Calculated properties

Formula & Symmetry & Functional & Remark & Bulk-to-shear modulus ratio & Compressional wave velocity [km/s] & S-wave velocity VS [km/s] & Average sound velocity [km/s] & T_Debye [K] & Glass limit of κ_lat [W/m·K] \\
\hline
Rh8Hf & I4/mmm & r²SCAN & metallic, and in good metals electrons carry most of the heat & 1.92 & 5.82 & 3.22 & 3.59 & 440 & 1.2 \\